Formula & Space group & Case & Functional & Remark & Result \\
\hline
adsorbate-free Mo(110) & - & surface Mo atom (bonded to H and 10 Mo; level with the adsorbate-free surface's top heavy atom; one of 4 alike) beside reacted H2Se (split into Se (on Mo) and 2 × H (on Mo)), surface coverage 0.89 nm⁻² & PBEsol ΔSCF on r2SCAN+rVV10 geometries & its lab check passed, but had no case like this; other products may be lower & core-level Mo 3d5/2 binding energy (from the Fermi level, calibrated to one measured line) 227.73 eV; core-level Mo 3d5/2 binding-energy shift (relative to the substrate's own line) -0.17 eV \\
Ti–Mn pair (neutral atoms, isolated) & - & lowest-lying state found, unrestricted orbitals & scalar-relativistic r2SCAN & - & expectation value of S² (0.2 Å apart) 3.76; expectation value of S² (0.25 Å apart) 0.76; expectation value of S² (0.3 Å apart) 0.77; expectation value of S² (0.35 Å apart) 0.77; expectation value of S² (0.4 Å apart) 3.75; expectation value of S² (0.45 Å apart) 3.75 \\
Al in place of Hf paired with a vacancy of O at the 180° domain wall on (010) in polar orthorhombic (Pca21) Hf0.5Zr0.5O2 & - & with the tetragonal pattern kept and the polar layers in register, cations ordered in planes that alternate along c, charge +1, defect at (0, 0, 0) and (-0.25, -0.25, 0.25) of the non-polar parent's cell, 3-fold O site, one defect per 53 Å² of wall & HSE06 on r2SCAN+rVV10 geometries & not checked against measurements; uncorrected for its images' field, which can attract the wall & size of its energy difference between the two domains 0.093 eV \\
amorphous SiO$_2$ bearing 4.1 silicon-bound CH$_3$ groups per square nanometer & - & F atom (in a molecule with no bond to the surface; bonded to C; one of 6 alike) of intact adsorbed hexafluoroacetylacetone (enol), surface coverage 0.69 nm⁻² & PBEsol ΔSCF on r2SCAN+rVV10 geometries & its lab check passed, but had no case like this; one small patch, and a learned potential made the glass; at best metastable, as a reacted form is lower & core-level F 1s binding energy (from the vacuum level of the adsorbate-free surface, calibrated to one measured line) 693.27 eV \\
antipolar orthorhombic (Pbca) ZrO2 with La on 12.5% of the cation sites and compensating vacancies on 3.12% of the O sites & - & stress-free, one quasi-random Zr28La4O62 cell & r2SCAN+rVV10 & not checked against measurements; the polar phase is strongly distorted & energy relative to the polar Pca21 phase 0.6 meV per formula unit \\
δ-Al$_3$Ni$_2$ & P$\bar{3}$m1 & - & optB88-vdW//rev-vdW-DF2 & - & harmonic enthalpy of formation at 298 K -0.644 eV/atom \\
gaseous CI4 & - & name: tetraiodomethane & binary-encounter-Bethe (BEB) theory on Hartree-Fock orbitals with an ωB97M-V threshold & not checked against measurements & total electron-impact ionization cross section at 70 eV 22.2 Å²; total electron-impact ionization cross section at 100 eV 20.3 Å²; total electron-impact ionization cross section at 200 eV 14.7 Å²; total electron-impact ionization cross section at 500 eV 8.04 Å²; total electron-impact ionization cross section at 1000 eV 4.74 Å² \\
amorphous HfO$_2$ with 6.7×10¹⁴ OH/cm² & - & reaction [C6H6N]* + Ru(EtCp)2 → EtCp* + [C6H6N]Ru(EtCp) (Ru(EtCp)2 = bis(ethylcyclopentadienyl)ruthenium) at a full inhibitor layer of aniline (bound by aniline + OH* → C6H6N* + H2O; 4.2 per nm²), 1.19 nm² supercell, gas pressure 10 Pa & transition-state theory on optB88-vdW//r2SCAN+rVV10 & not checked against measurements; from a constrained structure, not a true saddle; one patch of a glass that a learned potential made; the final products' energy is unknown; with estimated vibrations & log10 of the net rate per site in s⁻¹, ignoring competing reactions (150 °C) -58.2; log10 of the net rate per site in s⁻¹, ignoring competing reactions (250 °C) -47.5; log10 of the net rate per site in s⁻¹, ignoring competing reactions (350 °C) -40.1 \\
[Cu(C$_2$O$_4$)$_2$(H$_2$O)]2− in water & - & square pyramidal, doublet, ligand bound by 4 carboxyl O; ligand, in any protonation state: oxalate & ωB97M-V/SMD//B3LYP-D4 with no outer waters & - & Wiberg bond order from Cu to the ligand's carboxyl O 0.21; Wiberg bond order from Cu to water 0.05 \\
La$_2$O$_3$(0001) (hexagonal phase, clean surface) & - & Cl atom (bonded to 3 La of the surface) of the adsorbed product of the step MoO2Cl2 → MoO2Cl* + Cl*, surface coverage 0.83 nm⁻² & r2SCAN on r2SCAN+rVV10 geometries & the product may have lower forms; a little less sure, as it converged slowly & Bader charge of Cl (with the core hole, counting its charge) 0.02 e; adsorbate's gain of Bader electrons with the core hole (which overstates the charge transfer) 0.13 \\
otherwise H-covered Si(001)-2×1, with one Ga atom just under the site & - & reaction SiHCl3(g) → SiHCl2* + Cl* (dissociative adsorption) at the two atoms of one dimer (bare Si and bare Si), 2.36 nm² cell & r2SCAN+rVV10 & - & Si-Si distance at the transition state (a bond that the reaction forms) 2.79 Å; Cl-Si distance at the transition state (a bond that the reaction forms) 2.28 Å; Si-Cl distance at the transition state (a bond that the reaction breaks) 2.30 Å; lower bound on the transition state's imaginary frequency 88 cm-1 \\
low-temperature Ni$_3$Sn$_2$ & - & geometry optimized at the r²SCAN level, axis convention b < a < c & LAK + Boltzmann transport with a constant mean free path & not checked against measurements & transverse orbital magnetoresistance Δρ/ρ (averaged over three axes, with field times mean free path at 100 T nm) 4.5 %; transverse orbital magnetoresistance Δρ/ρ (averaged over three axes, with field times mean free path at 1000 T nm) 81 %; longitudinal orbital magnetoresistance Δρ/ρ (averaged over three axes, with field times mean free path at 100 T nm) 2.3 %; longitudinal orbital magnetoresistance Δρ/ρ (averaged over three axes, with field times mean free path at 1000 T nm) 34 % \\